Q: What does r2SCAN meta-GGA give for P63mc 4H-SiC with 2.08% B occupancy of the Si sublattice (1.0×10²¹ cm⁻³) (periodic array of neutral dopants, site beside 4 C (hexagonal), at the undoped r2SCAN lattice, site symmetry 3m) (remark: not checked against measurements; another form is close in energy, and other methods may prefer it)?
A: The lattice strain along c if the cell were freed is -0.177 %, the lattice strain perpendicular to c if the cell were freed is -0.228 %, the linear lattice strain per dopant density is -2.10 Å³ and the calculated change in the band gap from the dopants' lattice strain alone is -0.003 eV.